A silicon-on-germanium substitution in CrCoGe in P63/mmc, hexagonal (1 in 12) was studied in HSE, where its substitution energy equals -0.41 eV. A niobium-on-copper substitution (site 1 of 2) in kesterite copper zinc tin selenide (1 in 10) was studied in GGA-PBEsol, where its substitution energy equals 1.29 eV.